DFT results

r2SCAN+rVV10 run on VP2S6 [R3], ultrathin sheet, layer count 2 finished: calculated VBM–CBM gap = 0.0 eV
PBEsol run on Hf5Te4 [I4/m], point defect In_Hf (13-fold site), substituted fraction x = 1/15 finished: energy of substitution = 1.9 eV
PBEsol run on Ti2C [P-3m1] finished: density of states within about 0.2 eV of the Fermi energy = 0.759 states/eV per atom, average band velocity magnitude at E_F = 2.461 10⁵ m/s
HISS+SOC run on HfP2O6F2 [P-3m1], sheet, 1 layer finished: calculated E_g^dir = 7.897 eV
BEEF-vdW run on Au4In7Bi [P-43m], point defect Sn_Bi, substituted fraction x = 1/4 (remark: doubtful) finished: energy of substitution = -0.2 eV
HSE03 run on In3AsS3(010) surface [Cm], 6.1 Å thick finished: EA = 4.3 eV
PBEsol run on Ti4N [Pm-3m] finished: K_0 = 171 GPa
HSE06 run on Sc6Zr2O [C2/m], (100) surface, 17.4 Å film finished: density of states within about 0.2 eV of the Fermi energy = 0.727 states/eV per atom
r2SCAN run on Ti4SnN2O(11-20) surface [P-6m2], 7.6 Å thick finished: surface energy per unit area = 1.8 J/m^2
HSE06 run on Rb2MoOBr5 [I4mm], Mo-site vanadium, substituted fraction x = 1/4 finished: calculated width of the largest electronic gap close to E_F = 1.636 eV, calculated E_LUMO − E_HOMO = 1.636 eV, net spin magnetic moment per cell = 3 Bohr magnetons, highest spin magnetic moment among all atomic sites = 0.482 Bohr magnetons
MS1 run on C15 NbCr2, point defect Sb_Nb, substituted fraction x = 1/8 finished: energy of substitution = -0.2 eV
r2SCAN run on HfPdGe [P6_3mc], neutral point defect Ge_Pd, 36-atom simulation cell finished: density of states within about 0.4 eV of the Fermi energy = 0.294 states/eV per atom
HISS run on SrAu2SiSe4(010) surface [I222], 7.7 Å thick finished: ionization energy = 6.4 eV
PET-OMat-S (machine-learned potential) run on PdCuBr6 [C2/m] (remark: doubtful: it includes the strain energy of another functional's geometry) finished: E_f = -0.4 eV/atom
r2SCAN+SOC run on Ag2TeS2Se [Cc], neutral point defect S_Se, supercell size: 48 atoms, reference: pure elements (remark: doubtful: it includes the strain energy of another functional's geometry) finished: energy of formation = 0.0 eV
HSE06 run on CoNi5(11-20) surface [P-6m2], 3.7 Å thick (remark: doubtful: it includes the strain energy of another functional's geometry) finished: surface energy per unit area = 1.6 J/m^2
PBEsol run on BaLa4(101) surface [I4/mmm], 7.3 Å thick finished: vacuum work function = 2.8 eV
r2SCAN run on Y8C3NS4 [R-3m], point defect P_S (site 2 of 2), substituted fraction x = 1/8 finished: density of states within about 0.4 eV of the Fermi energy = 0.099 states/eV per atom
PET-OMAD-S (machine-learned potential) run on Sr6RhSb2(10-10) surface [P-62m], 15.0 Å thick finished: surface energy per unit area = 0.4 J/m^2
r2SCAN run on KAlTi2O6(010) surface [C2/c], 11.4 Å thick finished: ionization energy = 5.8 eV
HSE06 run on AuSn2 [C2/c], point defect Bi_Sn, substituted fraction x = 1/16 finished: density of states within about 0.4 eV of the Fermi energy = 0.380 states/eV per atom
r2SCAN run on NiAgZn4(100) surface [C2/m], 12.9 Å thick finished: surface energy per unit area = 1.0 J/m^2
PBEsol run on In3GaTeSeS2 [Pm] finished: K_0 = 29 GPa
rev-vdW-DF2 run on VW(100) surface [P4/nmm], 9.2 Å thick finished: vacuum work function = 4.2 eV
HSE06 run on Ti2GaN MAX phase finished: density of states within about 0.4 eV of the Fermi energy = 0.304 states/eV per atom
r2SCAN run on CsRbTe3 [Cc], Se substituting for Te (5-fold site), 1 in 18 (remark: doubtful: it includes the strain energy of another functional's geometry) finished: energy of substitution = 0.1 eV
PBEsol run on La6Ir2PtNi [R3] finished: density of states within about 0.4 eV of the Fermi energy = 0.749 states/eV per atom
HSE06 run on B2 ScIr finished: calculated VBM–CBM gap = 0.0 eV
PET-OMat-S (machine-learned potential) run on Ba3SrSi6 [Amm2] finished: E_f = -0.4 eV/atom
HSE06 run on NbW2Mo4 [Fmmm] finished: calculated VBM–CBM gap = 0.0 eV
HSE06 run on Cs4Rb4ZnHgBi4 [C2/m] finished: calculated VBM–CBM gap = 0.8 eV
HSE06 run on PdAu [C2/m], point defect Zn_Au, substituted fraction x = 1/18 finished: energy of substitution = -1.3 eV